Simulation summary

When YTh4N5 [R-3m] is calculated with r2SCAN, Reuss's bound at 300 K, the r2SCAN Reuss-averaged bulk modulus at 300 K is 173.8 GPa.

We ran DFT-HSE06 on Cs2Sn2O3 [I213] and found that its calculated minimum direct band gap is 2.15 eV.

When Mg₂TaCu₃As₄ [P4̄2m, no. 111] is calculated with HSEsol, the magnetic moment is 0.00 μB per atom.

When K₄NaLiP₁₈ [P1, no. 1] (temperature: 300) is calculated with Boltzmann equation in PET-MAD, on a structure that the potential relaxed and DFT didn't, the mean LTC at 300 K (phonon Boltzmann equation, machine-learned force field) is 0.27 W/m-K, the maximum directional lattice thermal conductivity κ_lat at T = 300 K (BTE with MLIP force constants) is 0.29 W/m-K, the κL along the lowest-κ direction at 300 K (MLIP, BTE) is 0.25 W/m-K, the max/min LTC anisotropy at 300 K (MLIP-BTE) is 1.17, the direction-averaged LTC in the isotopically pure limit at 300 K (MLP-based phonon BTE) is 0.27 W/m-K and the mean ratio of phonon linewidth to phonon frequency at 300 K from the Boltzmann equation with MLIP force constants is 7.72 %.